DFT results

Calculations on magnesium thiochromite (Fd-3m) with LDA (VWN) yield a maximum local spin moment of 2.824 Bohr magnetons.
With PBEsol, we obtain for Sc5Al2P7 (C2/m) (-1% biaxial strain in the (010) plane) a DOS within ~0.4 eV of E<sub>F</sub> of 0.169 states/eV per atom, an energy relative to the unstrained structure of 2.964 meV per atom and a mean in-plane stress σ<sub>∥</sub> (positive = tensile) of -2.650 GPa.
Calculations on ZnBe<sub>3</sub>O<sub>4</sub> (Amm2) with r2SCAN yield an effective mass of electrons of 0.47 m0.
With CHGNet 0.3.0 (machine-learned potential), we obtain for rhenium ditelluride (Pa-3) ((110) in-plane biaxial strain of -0.8%) an energy relative to the unstrained structure of 1.300 meV per atom and a mean in-plane stress σ<sub>∥</sub> (positive = tensile) of -1.101 GPa.
Calculations on germanium nitride (Fd-3m) (at the lattice parameters of Si<sub>3</sub>N<sub>4</sub>) with PBE (remark: without LO-TO splitting) yield a highest optical phonon frequency at Γ of 1068 1/cm.
Calculations on ZnLi<sub>6</sub>O<sub>4</sub> (P4<sub>2</sub>/nmc) ((001) in-plane biaxial strain of +0.5%) with rigid-ion Morse (force field) yield a min. optical phonon freq. at Γ (imag. as negative) of 151.0 1/cm.
With GW (G0W0@PBE), we obtain for HfZrGe2O8 (C2/m) (+1% uniaxial strain along [010]) a calculated smallest valence-to-conduction band gap at the same k-point of 2.893 eV.
Calculations on Ti<sub>2</sub>CO<sub>2</sub> (I-4m2) (+3% [100] uniaxial strain) with r2SCAN yield a mean atomic volume of 12.8 Å³ per atom.
Calculations on NaMn2InTe4 (I-42m) with PBE yield an a-axis lattice constant of 6.628 Å, a cell parameter along the c axis of 12.64 Å, a crystal density of 4.534 g/cm^3, an average nearest-neighbor distance ⟨d<sub>NN</sub>⟩ of 2.780 Å, a shortest Na–neighbor distance in the first coordination shell of 3.034 Å and a maximum first-shell bond length around sodium of 3.034 Å.
Calculations on AlGaP<sub>2</sub> (P3m1) (at 2 GPa) with PBEsol (remark: without LO-TO splitting) yield a highest optical phonon frequency at Γ of 450 1/cm.
Calculations on Rb2KAsF6 (Fm-3m) (on the lattice of Rb2KInF6) with PBEsol yield a hole effective mass m<sub>h</sub>* harmonically averaged over directions of 1.976 m0.
Calculations on Ba2ZnMoO6 (Fm-3m) (-2.25% biaxial strain in the (001) plane) with HSE06@PBE yield a calculated smallest valence-to-conduction band gap at the same k-point of 4.204 eV.
Calculations on AgW<sub>4</sub> (I4/mmm) with PBE yield a DOS within ~0.2 eV of E<sub>F</sub> of 0.890 states/eV per atom.
Calculations on SnMgO<sub>2</sub> (P4mm) with rev-vdW-DF2 (remark: doubtful) yield an effective mass of electrons of 0.53 m0.
In the lab, unstrained CdS (zincblende, F-43m) shows a band gap of 2.4 eV (300 K, direct). Calculations on zincblende cadmium sulphide (F-43m) ((111) in-plane biaxial strain of -1.5%) with GW (G0W0@PBE) yield a calculated energy gap of 1.78 eV.
Calculations on CsCu2Cl3 (Cmcm) with PBEsol yield a hole effective mass m<sub>h</sub>* harmonically averaged over directions of 3.084 m0.